According to r²SCAN with HSE06 band edges, Ta₂Ni in contact with 4H-SiC(0001) (remark: this method failed its lab check) has an n-type barrier height of 0.92 eV and a p-type barrier height of 2.21 eV.
At the r²SCAN+rVV10 with HSE06 band edges level, monolayer arsenene on ZrC(100) (remark: this method failed a lab check: a barrier's change between two contacts, against spectra) shows an n-type barrier height of 0.606 eV and a p-type barrier height of 1.499 eV.
According to r²SCAN+rVV10 with HSE06 band edges, P6₃/mmc Ti(101̄0) on a Pmn2₁ AgCu₂PS₄(010) substrate (remark: this method failed a lab check: a barrier's change between two metals on one substrate) has an n-type barrier height of 1.80 eV and a p-type barrier height of 0.70 eV.
According to r²SCAN with HSE06 band edges, LaB₆ in contact with GaN(0001) (remark: this method failed its lab check) has an n-type barrier height of 0.51 eV and a p-type barrier height of 2.64 eV.
According to r²SCAN+rVV10 with HSE06 band edges, Pb(001) on Li₂CO₃(001) (zabuyelite type) has an n-type barrier height of 3.36 eV.
According to r²SCAN with HSE06 band edges, Pd₂As in contact with Ge(110) (remark: this method failed its lab check) has an n-type barrier height of 0.62 eV and a p-type barrier height of 0.04 eV.
At the r²SCAN+rVV10 with HSE06 band edges level, P6̄m2 WC(112̄0) on a P4₁2₁2 SiO₂(101) substrate (remark: this method failed a lab check: a barrier's change between two metals on one substrate) shows an n-type barrier height of 3.34 eV and a p-type barrier height of 4.21 eV.
According to r²SCAN+rVV10 with HSE06 band edges, P6₃/mmc Zr₃Al₃C₅(0001) on a Fm3̄m MgO(100) substrate (remark: this method failed a lab check: a barrier's change between two metals on one substrate) has an n-type barrier height of 3.71 eV and a p-type barrier height of 2.99 eV.
At the r²SCAN+rVV10 with HSE06 band edges level, I4/mmm NbGa₃(112) on a P1̄ HfZrO₄(001) [baddeleyite (001)] substrate (remark: this method failed a lab check: a barrier's change between two metals on one substrate) shows an n-type barrier height of 1.50 eV and a p-type barrier height of 3.87 eV.
At the r²SCAN+rVV10 with HSE06 band edges level, Fm3̄m ThSe(100) on a Fm3̄m K₂S(110) substrate (remark: this method failed a lab check: a barrier's change between two metals on one substrate) shows an n-type barrier height of 0.23 eV and a p-type barrier height of 3.13 eV.
At the r²SCAN+rVV10 with HSE06 band edges level, P6̄m2 WN(0001) on a Pnma GeS(100) substrate (remark: this method failed a lab check: a barrier's change between two metals on one substrate) shows an n-type barrier height of 0.87 eV and a p-type barrier height of 0.82 eV.
According to r²SCAN+rVV10 with HSE06 band edges, P6̄m2 LiPd(101̄0) on an Ia3̄ Ho₂O₃(110) substrate (remark: this method failed a lab check: a barrier's change between two metals on one substrate; 4f levels left out) has an n-type barrier height of 2.02 eV and a p-type barrier height of 3.51 eV.
According to r²SCAN+rVV10 with HSE06 band edges, R3̄m SrSn₂As₂(0001) on a Pnnm CaCl₂(010) substrate (remark: this method failed a lab check: a barrier's change between two metals on one substrate) has an n-type barrier height of 2.27 eV and a p-type barrier height of 4.78 eV.
According to r²SCAN with HSE06 band edges, YIr in contact with AlGaN₂(0001) (remark: this method failed its lab check) has an n-type barrier height of 0.97 eV and a p-type barrier height of 3.21 eV.
At the r²SCAN with HSE06 band edges level, TaIr3 on 3C-SiC(110) (remark: this method failed its lab check) shows an n-type barrier height of 0.86 eV and a p-type barrier height of 1.37 eV.
According to r²SCAN+rVV10 with HSE06 band edges, Ta(110) on YAlO3(100) (orthorhombic perovskite structure) has an n-type barrier height of 2.89 eV.
According to r²SCAN+rVV10 with HSE06 band edges, I4₁/amd YSi₂(001) on an I4̄2d SiO₂(001) substrate (remark: this method failed a lab check: a barrier's change between two metals on one substrate) has an n-type barrier height of 2.66 eV and a p-type barrier height of 5.17 eV.
At the r²SCAN+rVV10 with HSE06 band edges level, Pm3̄m YAg(110) on an I4₁/amd TiO₂(101) substrate (remark: this method failed a lab check: a barrier's change between two metals on one substrate) shows an n-type barrier height of 0.07 eV and a p-type barrier height of 3.52 eV.
At the r²SCAN with hybrid band edges level, the amorphous Nb₀.₉La₀.₁O₂.₄/GaN interface (remark: a learned potential made the glass; this method failed a lab check: barrier for electrons) shows a ΔE_c (barrier for electrons) of 0.923 eV.
According to HSE, Si_Ga substitutional defect at the interface between Pd(001) and GaAs(001) (impurity sheet density 1.56×10¹⁴ cm⁻²) (remark: a lone dopant may differ; an idealized interface; the same calculation in r2SCAN failed its lab check on Si and Ge) has an n-type Schottky barrier Φ_Bn of 0.71 eV and a Φ_Bp of 0.64 eV.
According to r²SCAN+rVV10 with HSE06 band edges, I4/mcm CuAl2(211) on R-3m RbNdO2(10-14) (remark: this method failed a lab check: a barrier's change between two metals on one substrate; 4f levels left out) has an n-type barrier height of 1.66 eV and a p-type barrier height of 3.13 eV.
According to r²SCAN+rVV10 with HSE06 band edges, P6₃/mmc ZrNi₃(101̄0) on an I4̄2d AgInS₂(110) substrate (remark: this method failed a lab check: a barrier's change between two metals on one substrate) has an n-type barrier height of -0.10 eV and a p-type barrier height of 1.55 eV.
At the r²SCAN+rVV10 with HSE06 band edges level, Pm3̄m NdZn(110) on a P4₂/mnm ZnF₂(100) substrate (remark: this method failed a lab check: a barrier's change between two metals on one substrate; 4f levels left out) shows an n-type barrier height of 0.43 eV and a p-type barrier height of 5.73 eV.
According to r²SCAN with HSE06 band edges, Ir2Si on Si(001), with segregated In (remark: this method failed its lab check) has an n-type barrier height of 0.66 eV and a p-type barrier height of 0.46 eV.